| Crystal | Symmetry | System | Method | Remark | Result |
|---|---|---|---|---|---|
| 4H-SiC | - | vacancy-mediated Bi diffusion on the Si sublattice, q = +1, unpaired electrons: 2 | RPA+ on HSE06's orbitals | The program warned of gap_may_close and lost_moment; this method missed its lab check | migration energy barrier E_m within the (0 0 1) plane 6.98 eV |
| ordered ferroelectric HfZrO4 | - | diffusion of interstitial B, q = +3 | HSE06 | - | E_mig along [1 0 0] 0.81 eV |
| rock-salt SrS | - | Sr diffusion via vacancies, q = -2 | CCSD(T) embedded in RPA+ | not checked against measurements | single-hop diffusion barrier at the shortest hop distance of 4.27 Å 1.98 eV |
| zinc-blende ZnTe | - | diffusion of interstitial Hf, q = +2 | RPA+ on HSE06's orbitals | this method missed its lab check | 3D migration barrier 0.88 eV |
| garnet Y3Al5O12 | - | diffusion of interstitial C, q = -2 | HSE06 | - | 3D migration barrier 1.39 eV |
| zinc-blende AlAs | - | diffusion of interstitial He, q = 0 | CCSD(T) embedded in RPA+ | - | 3D migration barrier 0.74 eV |
| MgO | Fm-3m | Sn migration by the interstitial mechanism, rock-salt, charge +4 | HSE06 | - | 3D migration barrier 3.30 eV |
| wurtzite GaN | - | diffusion of interstitial Fe, q = +2, unpaired electrons: 4 | RPA+ on HSE06's orbitals | this method missed its lab check | migration energy barrier E_m within the (0 0 1) plane 1.06 eV |
| SiGe | - | Fe migration by the interstitial mechanism, ordered zinc-blende, charge 0, unpaired electrons: 2 | RPA+ on r²SCAN's orbitals | The search reached its limit of time before it had tried every likely hop, so a lower path is likelier than usual | 3D migration barrier 0.72 eV |
| corundum Al2O3 | - | vacancy-mediated Ca diffusion on the Al sublattice, q = -4 | RPA+ on HSE06's orbitals | 2 of the search's elastic bands or relaxations gave no result, which could hide a lower path; The guest and the vacancy have formal charges of one sign, so they may repel, and be kept together only by the definition; this method missed its lab check | migration energy barrier E_m within the (0 0 1) plane 2.63 eV |
| β-Si3N4 | - | diffusion of interstitial Cr, q = +1, unpaired electrons: 5 | r2SCAN | this method missed its lab check | migration energy E_m parallel to [0 0 1] 0.13 eV |
| wurtzite ZnO | - | Zn diffusion via vacancies, q = -2 | HSE06 | not checked against measurements | single-hop diffusion barrier at the shortest hop distance of 3.21 Å 1.04 eV |
| rock-salt SrTe | - | Te diffusion via vacancies, q = +2 | RPA+ on r²SCAN's orbitals | not checked against measurements | single-hop diffusion barrier at the shortest hop distance of 4.74 Å 1.78 eV |
| In2O3 | Ia-3 | W migration by the interstitial mechanism, bixbyite, charge +6 | r2SCAN | r2SCAN's barrier changed by -1.14 eV from the smaller supercell to the larger, so it may not be converged in the cell's size; In r2SCAN a form with the displaced host atom further from the guest, or the host further rearranged, lies up to 1.2 eV below the lowest compact form | 3D migration barrier 1.99 eV |
| bixbyite Sc2O3 | - | vacancy-mediated N diffusion on the O sublattice, q = +1 | HSE06 | - | 3D migration barrier 1.49 eV; max. E_TS over solute jumps 1.39 eV |
| WSe2 | P63/mmc | Cl migration by the interstitial mechanism, bulk 2H, charge -1 | HSE06 | r2SCAN's barrier changed by -0.29 eV from the smaller supercell to the larger, so it may not be converged in the cell's size | 2D migration barrier in the (0 0 1) plane 1.71 eV |